{"compound": "Mn3GeO4", "space_group": "Cm", "system": "+2% uniaxial strain along [010]", "method": "rev-vdW-DF2", "longest Ge bond length in the first coordination shell [Å]": 1.887, "⟨ε_⊥⟩ [%]": -0.795}
{"compound": "ordered Ge₀.₂₅Si₀.₇₅O₂", "space_group": "Cmmm", "system": "+1% biaxial strain parallel to (001)", "method": "GGA-PBEsol", "longest Ge bond length in the first coordination shell [Å]": 1.920, "strain along the (001) plane normal [%]": -0.531}